First-principles data

methylated amorphous SiO2 (a model of SiOCH), with 2.8 Si-CH3 and 1.4 OH per nm², SiH2I2 adsorbed on a full inhibitor layer of (dimethylamino)trimethylsilane (bound by SiMe3(NMe2) + H* → SiC3H9* + C2H7N; 0.7 per nm²), 1.45 nm² cell, gas at 10 Pa by transition-state theory on rev-vdW-DF2//r²SCAN+rVV10 (remark: not checked against measurements; one patch of a glass that a learned potential made; the slab may have a lower form; with estimated vibrations) => common logarithm of the fraction of sites occupied by the intact molecule at equilibrium at 400 °C, disregarding reactions -10.3
amorphous Si3N4 with 4.3 NH2 and 4.3 NH per nm², MoO2Cl2 adsorbed on a full inhibitor layer of benzoic acid (bound by PhCOOH + NH2* → C7H5O2* + NH3; 4.3 per nm²), 1.16 nm² cell, gas at 10 Pa by transition-state theory on HSE06-D3(BJ)//r²SCAN+rVV10 (remark: not checked against measurements; one patch of a glass that a learned potential made; the slab has a lower form; with estimated vibrations) => common logarithm of the fraction of sites occupied by the intact molecule at equilibrium at 400 °C, disregarding reactions -9.6